Calculated properties

| Crystal | Space group | System | Theory | Remark | Result |
|---|---|---|---|---|---|
| Sr4SnO5 | I4/mmm | - | r2SCAN | - | mean atomic volume 18.9 Å³ per atom |
| Ni2Ti3N3 | I4/mmm | - | PBEsol | - | calculated electronic band gap 0.00 eV |
| Sc2In2N3 | P-3m1 | - | r2SCAN | - | mean atomic volume 13.9 Å³ per atom |
| Ti7TaC8 (100) | Fm-3m | - | r2SCAN | - | γ_surf 1.75 J m-2 |
| CaAgF4 (112) | I4/mcm | - | r2SCAN | - | IP 7.24 eV |
| Fr2BiCu3F11 | Cm | - | r²SCAN+U | - | D_calc 5.87 g/cc; signed distance to the hull of all other phases (positive above) 26 meV/atom |
| CaAg4MgO4 | C2 | - | r2SCAN | - | D_calc 5.37 g/cc; signed distance to the hull of all other phases (positive above) 128 meV/atom; E_coh per atom 3.88 eV per atom |
| BaCoN | Pnma | - | r2SCAN | - | D_calc 5.60 g/cc; signed distance to the hull of all other phases (positive above) 21 meV/atom; E_coh per atom 4.38 eV per atom; total DOS at the Fermi energy 0.28 per eV per atom |
| SrCuScF6 | P-1 | - | r2SCAN | - | calculated electronic band gap 0.00 eV |
| KMoO2 | P-1 | - | r2SCAN | - | magnetization M 0.00 μB per atom |
| NiAl2O3(O2) | C2/c | - | r²SCAN+U | - | magnetization M 0.00 μB per atom |
| Zr(HPO4)F2 | P2 | - | r2SCAN | - | mean atomic volume 11.9 Å³ per atom |
| AuRuF7 | P-1 | - | r²SCAN+rVV10 | - | D_calc 6.06 g/cc; signed distance to the hull of all other phases (positive above) 89 meV/atom; E_coh per atom 3.41 eV per atom |
| NaPdZn | P4/mmm | - | r2SCAN | - | enthalpy of formation -0.36 eV per atom |
| NaMgSb | F-43m | - | r2SCAN | - | shear elastic modulus 23 GPa; modulus of elasticity in tension 57 GPa |
| SrGa4O7 | C2/c | - | r2SCAN | - | magnetization M 0.00 μB per atom |
| PtSnO | P-1 | - | r²SCAN+rVV10 | - | mean atomic volume 15.3 Å³ per atom |
| CoGeS3 | C2221 | double counting: following, bands: r2scan, kelvin: 600 | r²SCAN+DMFT at 600 K | - | magnetic-ion contribution to the states at the poorer edge of the DMFT gap (0 if there is no gap or a wide band sets it) 43 % |
| Ti12MnAl3 | P-6m2 | - | r2SCAN | - | mean atomic volume 16.6 Å³ per atom |
| YRuGaSb3 | R3m | - | r²SCAN+rVV10 | - | magnetization M 0.00 μB per atom |
| BaHfTe2 | R-3 | - | r2SCAN | - | maximum on-site magnetic moment 0.28 Bohr magnetons; saturation magnetisation μ_0M_s 0.03 T; FM stabilisation energy against the most favourable competing order 6 meV per magnetic atom |
| RhNbF8 | P21/c | - | r²SCAN+rVV10 | - | enthalpy of formation -2.67 eV per atom |
| TiReO4 | I41md | - | a test of r²SCAN's magnetic order (no splitting calculated) | not an altermagnet | average altermagnetic spin splitting (HSE06) 0.000 eV |
| Li3FeN2 | Pmma | - | r2SCAN | - | K_0 109 GPa |